First-principles data

[GFN1-xTB (tight binding)] ordered MoS1.5Se0.5 in Pmm2, biaxial ε_∥ = +1.2%, (010) plane (remark: doubtful: it relaxed to a cell whose proportions differ from the given one's by over 8%): electron effective mass = 0.80 m_e
[r²SCAN+D3(BJ)] In5AlP6 in Cm, under uniaxial strain of +3% in the [001] direction: electron effective mass = 0.10 m_e
[GGA-PBEsol] ordered Ga0.2Al0.8Sb in Imm2: electron effective mass = 0.16 m_e
[GGA-PBEsol] GaAlB2N4 in P3m1: electron effective mass = 0.71 m_e
[rev-vdW-DF2] SnPbO2 in Cmc21, biaxial ε_∥ = +3%, (001) plane: electron effective mass = 0.28 m_e
[GGA-PBE] BaSrF2Cl2 in Imma, +0.75% uniaxial strain along [001]: electron effective mass = 0.59 m_e
[GGA-PBEsol] InGaAl2O6 in Cm, biaxial ε_∥ = +1.5%, (010) plane: electron effective mass = 0.29 m_e
[DFT-LDA] Sr2HfSnO6 in I4/m (remark: doubtful): electron effective mass = 0.49 m_e